formula & system & theory & remark & result \\
\hline
substitutional Si impurity at a lattice site 5.2 Å beneath the (110) surface of Rh & - & rev-vdW-DF2 & this method missed its lab check on pure metals & E_f(Si_Rh) with respect to solid Si and Rh -1.32 eV \\
MnP-type RhSi(011) slab in which one Rh atom 0.5 Å below the Si-terminated surface is replaced by Zn & unit cell with b < a < c & r2SCAN+rVV10 on rescaled rev-vdW-DF2 geometries & the same calculation in rev-vdW-DF2 missed its lab check on pure metals & E_f(Zn_Rh) with respect to solid Zn and Rh 1.64 eV; segregation energy ΔE_seg referenced to a like site 3.3 Å beneath the surface (negative values favour this site) -0.29 eV \\
Al-terminated Al3Ti(110) slab with Sn substituted at one Al site 5.4 Å below the surface & - & rev-vdW-DF2 & this method missed its lab check on pure metals & formation energy of substitutional Sn on the Al site (relative to bulk solid α-Sn and Al) 0.37 eV \\
W filling a single Ni vacancy 4.4 Å beneath the δ-Ni2Si(100) surface with Ni termination & unit cell with b < a < c & RPBE on rescaled rev-vdW-DF2 geometries & the same calculation in rev-vdW-DF2 missed its lab check on pure metals; the clean slab may be magnetic & reaction energy for substituting W for Ni, consuming solid W and forming ferromagnetic solid Ni 1.43 eV \\
As in place of one N atom in the top plane of the TiN(100) surface & structural relaxation displaces arsenic from the site & BEEF-vdW on rescaled rev-vdW-DF2 geometries & the same calculation in rev-vdW-DF2 missed its lab check on pure metals & substitution energy (As taken from gaseous AsH3 minus 3/2 H2, N returned to gaseous NH3 minus 3/2 H2) -0.67 eV \\
Al3Sc(111) slab with one W atom substituted at the Sc site 2.6 Å below its Al/Sc-terminated surface & - & RPBE on rescaled rev-vdW-DF2 geometries & the same calculation in rev-vdW-DF2 missed its lab check on pure metals & E_f(W_Sc) with respect to solid W and Sc 1.51 eV; segregation energy ΔE_seg referenced to a like site 4.9 Å beneath the surface (negative values favour this site) -0.41 eV \\
In substituting for one Ir atom 0.7 Å beneath the stepped Ir(211) surface & structural relaxation displaces indium from the site & BEEF-vdW on rescaled rev-vdW-DF2 geometries & the same calculation in rev-vdW-DF2 missed its lab check on pure metals & substitutional incorporation energy (In source: gaseous InH3 minus 3/2 H2, Ir sink: crystalline Ir) -3.29 eV; segregation energy ΔE_seg referenced to a like site 4.6 Å beneath the surface (negative values favour this site) -2.08 eV \\
substitutional Ti impurity at a lattice site 4.1 Å beneath the (111) surface of Cu & - & rev-vdW-DF2 & this method missed its lab check on pure metals & E_f(Ti_Cu) with respect to solid Ti and Cu 0.15 eV \\
Al in place of one Ru atom 2.2 Å below the Ru/Si-terminated CsCl-type RuSi(110) surface & - & rev-vdW-DF2 & this method missed its lab check on pure metals & E_f(Al_Ru) with respect to solid Al and Ru 1.52 eV; segregation energy ΔE_seg referenced to a like site 4.2 Å beneath the surface (negative values favour this site) -0.76 eV \\
substitutional C impurity at a lattice site 0.7 Å beneath the (111) surface of Mo & structural relaxation displaces carbon from the site & RPBE on rescaled rev-vdW-DF2 geometries & the same calculation in rev-vdW-DF2 missed its lab check on pure metals; a host atom moved far off its site; metastable, as a structure with a displaced host atom lies lower & substitutional incorporation energy (C supplied by gaseous CH4 minus 2 H2, displaced Mo going to crystalline Mo) 2.52 eV; segregation energy ΔE_seg referenced to a like site 5.2 Å beneath the surface (negative values favour this site) -1.60 eV \\
substitutional F impurity at a lattice site 4.2 Å beneath the (0001) surface of Ru & - & RPBE on rescaled rev-vdW-DF2 geometries & the same calculation in rev-vdW-DF2 missed its lab check on pure metals & reaction energy for substituting F for Ru, consuming HF(g) and yielding ½ H2(g) and Ru(s) 4.59 eV \\
single substitutional Sb impurity in the surface plane of Nb(110) & - & rev-vdW-DF2 & this method missed its lab check on pure metals & substitutional incorporation energy (Sb source: gaseous SbH3 minus 3/2 H2, Nb sink: crystalline Nb) -3.47 eV; segregation energy ΔE_seg referenced to a like site 4.6 Å beneath the surface (negative values favour this site) -1.17 eV \\
Si-terminated CoSi2(111) slab with Ge substituted at one Si site 4.5 Å below the surface & - & RPBE on rescaled rev-vdW-DF2 geometries & the same calculation in rev-vdW-DF2 missed its lab check on pure metals; the thin clean slab is slightly more stable with its upper planes slid & E_f(Ge_Si) with respect to solid Ge and Si 0.74 eV; segregation energy ΔE_seg referenced to a like site 6.1 Å beneath the surface (negative values favour this site) 0.00 eV \\
Mo in place of one Si atom in the top plane of the Si-terminated C54-TiSi2(111) surface & axes a < b < c & RPBE on rescaled rev-vdW-DF2 geometries & the same calculation in rev-vdW-DF2 missed its lab check on pure metals; the clean surface is partly reconstructed & E_f(Mo_Si) with respect to solid Mo and Si 1.70 eV; segregation energy ΔE_seg referenced to a like site 4.4 Å beneath the surface (negative values favour this site) 0.13 eV \\
substitutional B impurity at a lattice site 2.4 Å beneath the (111) surface of Al & structural relaxation displaces boron from the site & BEEF-vdW on rescaled rev-vdW-DF2 geometries & the same calculation in rev-vdW-DF2 missed its lab check on pure metals; a whole plane shifted sideways, so it may depend on the slab's size; metastable, as a structure with a displaced host atom lies lower & substitutional incorporation energy (B source: gaseous BH3 minus 3/2 H2, Al sink: crystalline Al) 0.90 eV; segregation energy ΔE_seg referenced to a like site 4.7 Å beneath the surface (negative values favour this site) -0.14 eV \\
substitutional Ag impurity at a lattice site 4.6 Å beneath the (100) surface of W & - & BEEF-vdW on rescaled rev-vdW-DF2 geometries & the same calculation in rev-vdW-DF2 missed its lab check on pure metals & E_f(Ag_W) with respect to solid Ag and W 2.76 eV \\
B in place of one Si atom 1.9 Å below the Si-terminated PtSi(011) surface & axes b < a < c & rev-vdW-DF2 & this method missed its lab check on pure metals & substitutional incorporation energy (B source: gaseous BH3 minus 3/2 H2, Si sink: crystalline Si) 0.31 eV; segregation energy ΔE_seg referenced to a like site 5.1 Å beneath the surface (negative values favour this site) -0.01 eV \\
As in place of one Mo atom 1.1 Å below the Si-terminated tetragonal MoSi2(112) surface & As relaxes off the site & rev-vdW-DF2 & this method missed its lab check on pure metals; metastable, as the impurity lies lower away from the site & substitutional incorporation energy (As source: gaseous AsH3 minus 3/2 H2, Mo sink: crystalline Mo) 1.47 eV; segregation energy ΔE_seg referenced to a like site 5.0 Å beneath the surface (negative values favour this site) -2.40 eV \\
As in place of one Al atom 2.1 Å below the Al/Co-terminated CoAl(110) surface & - & rev-vdW-DF2 & this method missed its lab check on pure metals & substitutional incorporation energy (As source: gaseous AsH3 minus 3/2 H2, Al sink: crystalline Al) 0.03 eV; segregation energy ΔE_seg referenced to a like site 4.1 Å beneath the surface (negative values favour this site) -0.47 eV \\
Si-terminated TaSi2(10-12) slab with Zn substituted at one Si site 0.4 Å below the surface & - & r2SCAN+rVV10 on rescaled rev-vdW-DF2 geometries & the same calculation in rev-vdW-DF2 missed its lab check on pure metals & E_f(Zn_Si) with respect to solid Zn and Si 0.77 eV; segregation energy ΔE_seg referenced to a like site 4.2 Å beneath the surface (negative values favour this site) -0.26 eV \\
Ni/Si-terminated NiSi(010) with one Ni atom 0.1 Å below the surface replaced by Sn & lattice parameters b < a < c, Sn moves off the lattice site on relaxation & RPBE on rescaled rev-vdW-DF2 geometries & the same calculation in rev-vdW-DF2 missed its lab check on pure metals; metastable, as a structure with a displaced host atom lies lower & substitution energy (Sn taken from solid α-Sn, Ni returned to ferromagnetic solid Ni) 0.42 eV; segregation energy ΔE_seg referenced to a like site 5.0 Å beneath the surface (negative values favour this site) -3.50 eV \\
one tungsten atom incorporated on the tantalum sublattice of Al3Ta at 1.3 Å below the aluminum-terminated (110) face & - & RPBE on rescaled rev-vdW-DF2 geometries & the same calculation in rev-vdW-DF2 missed its lab check on pure metals & E_f(W_Ta) with respect to solid W and Ta 0.70 eV; segregation energy ΔE_seg referenced to a like site 4.0 Å beneath the surface (negative values favour this site) 0.08 eV \\
CoSi(100) slab with one Ni atom substituted at the Si site 3.0 Å below its Co/Si-terminated surface & - & r2SCAN+rVV10 on rescaled rev-vdW-DF2 geometries & the same calculation in rev-vdW-DF2 missed its lab check on pure metals; the slab may have a lower magnetic state; the clean slab may be magnetic & E_sub (Ni replacing Si, vs. solid Si and FM solid Ni) 1.79 eV \\
Si-terminated NbSi2(10-12) slab with Al substituted at one Si site 1.9 Å below the surface & - & BEEF-vdW on rescaled rev-vdW-DF2 geometries & the same calculation in rev-vdW-DF2 missed its lab check on pure metals & E_f(Al_Si) with respect to solid Al and Si 0.57 eV; segregation energy ΔE_seg referenced to a like site 4.1 Å beneath the surface (negative values favour this site) 0.22 eV \\
one chlorine atom incorporated on the molybdenum sublattice of Mo3Si at 0.6 Å below the silicon-terminated (110) face & structural relaxation displaces chlorine from the site & rev-vdW-DF2 & this method missed its lab check on pure metals; metastable, as the impurity lies lower away from the site & reaction energy for substituting Cl for Mo, consuming HCl(g) and yielding ½ H2(g) and Mo(s) 1.19 eV; segregation energy ΔE_seg referenced to a like site 4.1 Å beneath the surface (negative values favour this site) -2.90 eV \\
P in place of one N atom 2.4 Å below the N-terminated ε-TaN(10-11) surface & - & RPBE on rescaled rev-vdW-DF2 geometries & the same calculation in rev-vdW-DF2 missed its lab check on pure metals & substitution energy (P taken from gaseous PH3 minus 3/2 H2, N returned to gaseous NH3 minus 3/2 H2) 2.68 eV; segregation energy ΔE_seg referenced to a like site 4.8 Å beneath the surface (negative values favour this site) -0.14 eV \\
single substitutional P impurity in the surface plane of Pt(111) & structural relaxation displaces phosphorus from the site & rev-vdW-DF2 & this method missed its lab check on pure metals & substitutional incorporation energy (P source: gaseous PH3 minus 3/2 H2, Pt sink: crystalline Pt) -1.05 eV; segregation energy ΔE_seg referenced to a like site 4.6 Å beneath the surface (negative values favour this site) -0.64 eV \\
N substituting for one Cu atom at a depth of 3.5 Å in Al-terminated θ-CuAl2(001) & structural relaxation displaces nitrogen from the site & RPBE on rescaled rev-vdW-DF2 geometries & the same calculation in rev-vdW-DF2 missed its lab check on pure metals; metastable, as the impurity lies lower away from the site & substitutional incorporation energy (N source: gaseous NH3 minus 3/2 H2, Cu sink: crystalline Cu) 1.60 eV \\
Si-terminated IrSi(011) slab with Ga substituted at one Si site 2.7 Å below the surface & unit cell with b < a < c & r2SCAN+rVV10 on rescaled rev-vdW-DF2 geometries & the same calculation in rev-vdW-DF2 missed its lab check on pure metals & substitutional incorporation energy (Ga source: gaseous GaH3 minus 3/2 H2, Si sink: crystalline Si) -0.75 eV; segregation energy ΔE_seg referenced to a like site 4.5 Å beneath the surface (negative values favour this site) -0.14 eV \\
Ru in place of one Ti atom 4.2 Å below the Al-terminated γ-TiAl(110) surface & indices of the four-atom cell & BEEF-vdW on rescaled rev-vdW-DF2 geometries & the same calculation in rev-vdW-DF2 missed its lab check on pure metals & E_f(Ru_Ti) with respect to solid Ru and Ti -0.04 eV \\
RhAl(110) slab with one B atom substituted at the Rh site 0.2 Å below its Al/Rh-terminated surface & - & rev-vdW-DF2 & this method missed its lab check on pure metals & substitutional incorporation energy (B source: gaseous BH3 minus 3/2 H2, Rh sink: crystalline Rh) 2.12 eV; segregation energy ΔE_seg referenced to a like site 4.3 Å beneath the surface (negative values favour this site) -1.28 eV \\
Al/Ir-terminated IrAl(110) with one Al atom 4.4 Å below the surface replaced by I & - & BEEF-vdW on rescaled rev-vdW-DF2 geometries & the same calculation in rev-vdW-DF2 missed its lab check on pure metals & reaction energy for substituting I for Al, consuming HI(g) and yielding ½ H2(g) and Al(s) 7.37 eV \\